Computed values

CuCsBrCl (Cmcm)
functional: r²SCAN+rVV10
electrons per atom (filled shells, Cl 3p): 5.7
band centre from the valence band top (filled shells, Cl 3p): -4.01 eV

Rh₅NbHf₆ (Immm)
functional: DFT-r2SCAN
interband ε2 (0.5 eV): 83
interband ε2 (0.75 eV): 54
interband ε2 (1 eV): 40
interband ε2 (1.25 eV): 34
interband ε2 (1.5 eV): 29
interband ε2 (2 eV): 20

Cu₃GeTe₄ (Pmn2₁)
functional: r²SCAN+rVV10
states at Fermi level with spin-orbit coupling: 0.34 per eV per atom

Co₃YH₂ (R-3m)
functional: DFT-r2SCAN
mean Bader basin volume (Y): 14.1 Å³
mean Bader basin volume (Co): 13.3 Å³
mean Bader basin volume (H): 5.3 Å³

ordered Na₀.₅Li₀.₅CuF₄ (I422)
functional: DFT-r2SCAN
field gradient Vzz (F): 20.4 ×10²¹ V/m²
field gradient's asymmetry (F): 0.15

V6CrMn (Amm2)
functional: DFT-r2SCAN
states at the Fermi level per eV per atom of its element (V 3d): 0.82
states at the Fermi level per eV per atom of its element (Cr 3d): 0.56
states at the Fermi level per eV per atom of its element (Mn 3d): 0.45

PuKF₄ (P4/mmm)
functional: DFT-r2SCAN
calculated least direct gap: 0.60 eV
calculated band gap with spin-orbit coupling: 0.18 eV

Ir₄YB₄ (P4₂/n)
functional: DFT-r2SCAN
states at the Fermi level: 0.24 per eV per atom

Fe₂NiCl₈ (C2/m)
functional: r²SCAN+U+rVV10
electron mass (along c): 6.8 m_e

c-BN
functional: DFT-r2SCAN
mean electron effective mass: 0.38 m_e

ZnSbAsO6 (P-31c)
functional: DFT-r2SCAN
electrons per atom (filled shells, As 4s): 0.7
band centre from the valence band top (filled shells, As 4s): -9.49 eV
electrons per atom (filled shells, As 4p): 1.1
band centre from the valence band top (filled shells, As 4p): -5.34 eV
electrons per atom (filled shells, O 2p): 5.0
band centre from the valence band top (filled shells, O 2p): -2.62 eV

Zn₂Rb₄Cs₂O₅ (C2/m)
functional: DFT-r2SCAN
nearest neighbours (Zn–O): 1.87 Å
nearest neighbours (Rb–O): 2.73 Å
nearest neighbours (Cs–O): 3.07 Å

Sn₂Rh₃La (Imma)
functional: DFT-r2SCAN
formation energy: -0.71 eV/atom

AlRuTh (Pnma)
functional: DFT-r2SCAN
nearest neighbours (Ru–Al): 2.64 Å
nearest neighbours (Th–Ru): 2.95 Å

LaAs5 (P21/m)
functional: DFT-r2SCAN
electrons per atom (filled shells, La 5d): 1.9
band centre from the valence band top (filled shells, La 5d): -3.16 eV
electrons per atom (filled shells, La 4f): 0.2
band centre from the valence band top (filled shells, La 4f): -1.76 eV
electrons per atom (filled shells, As 4s): 1.7
band centre from the valence band top (filled shells, As 4s): -11.10 eV

LuCa₂SbO₆ (R-3)
functional: DFT-r2SCAN
field gradient Vzz (Ca): 4.08 ×10²¹ V/m²
field gradient's asymmetry (Ca): 0.00
quadrupole coupling size (Ca): 4.03 MHz
highest NQR line (Ca): 0.863 MHz
field gradient Vzz (Lu): 11.1 ×10²¹ V/m²
field gradient's asymmetry (Lu): 0.00

Mg5CrS6 (C2/m)
functional: DFT-r2SCAN
formation energy: -1.51 eV/atom

Ag2PdPt3S8 (P2/m)
functional: DFT-r2SCAN
elastic constant (C44): 27.9 GPa
elastic constant (C55): 18.1 GPa
elastic constant (C66): 31.5 GPa
elastic constant (C15): -0.3 GPa
elastic constant (C25): -3.6 GPa
elastic constant (C35): 1.0 GPa

HfMg₂Sc (P4mm)
functional: DFT-r2SCAN
unscreened plasma energy of free electrons: 3.40 eV
least unscreened plasma energy over polarisations: 1.87 eV
lowest plasmon: 13.24 eV
plasmonic quality −ε1/ε2 at 633 nm: 0.13
sunlight absorbed by an opaque piece: 37 %
daylight through a 10 nm film: 18 %

BiCa₂F₂ (I4/mmm)
functional: DFT-r2SCAN
bulk modulus: 55 GPa

Ga₉Zn₂La₃ (Immm)
functional: DFT-r2SCAN
elastic constant (C44): 50.7 GPa
elastic constant (C55): 51.8 GPa
elastic constant (C66): 56.2 GPa

Hf5Ru4Al (P4/mmm)
functional: DFT-r2SCAN
permittivity at 633 nm (ε1): 8.3
permittivity at 633 nm (ε2): 24

BiSc₂Sb (P6₃/mmc)
functional: r²SCAN+rVV10
volume: 26.2 Å³/atom

ReHfNa₂O₆ (I4/m)
functional: DFT-r2SCAN
mean Bader charge (Na): 0.90 e
mean Bader charge (Hf): 2.67 e
mean Bader charge (Re): 2.93 e
mean Bader charge (O): -1.23 e

Al₂PdSr (Cmcm)
functional: DFT-r2SCAN
absorption of a small sphere in water (400 to 700 nm): 27 μm²/μm³
absorption of a small sphere in water (700 to 1350 nm): 6.6 μm²/μm³

TmRh3C (Pm-3m)
functional: DFT-r2SCAN
formation energy: -0.62 eV/atom

Zr₂CuAcN₄ (Cmcm)
functional: DFT-r2SCAN
distance to the next valence band: 0.02 eV

Sr2BiI (R-3m)
functional: r²SCAN+rVV10 shifted to the HSE06 gap
calculated onset above band gap: 0.12 eV
onset of direct absorption at 10 per μm: 2.06 eV
direct absorption at 589 nm: 11 per μm
efficiency of an ideal solar cell 0.5 μm thick by direct absorption: 27.8 %

CaAgAuSn (F-43m)
functional: DFT-r2SCAN
nearest neighbours (Ag–Sn): 3.03 Å
nearest neighbours (Ca–Ag): 3.03 Å
nearest neighbours (Ca–Au): 3.03 Å

2H-NbTe₂
functional: r²SCAN+rVV10
field gradient Vzz (Nb): -7.58 ×10²¹ V/m²
field gradient's asymmetry (Nb): 0.00
quadrupole coupling size (Nb): 58.7 MHz
highest NQR line (Nb): 9.78 MHz
field gradient Vzz (Te): -9.62 ×10²¹ V/m²
field gradient's asymmetry (Te): 0.00

PdCs₂I₂Cl₂ (Pmm2)
functional: r²SCAN+rVV10
calculated least direct gap with spin-orbit coupling: 1.32 eV

InHfRh₂ (Fm-3m)
functional: DFT-r2SCAN
plasma frequency: 4.64 eV
rms Fermi velocity: 4.63 ×10⁵ m/s
resistivity times mean free path: 11.4 ×10⁻¹⁶ Ω m²
spin polarisation of current: 25 %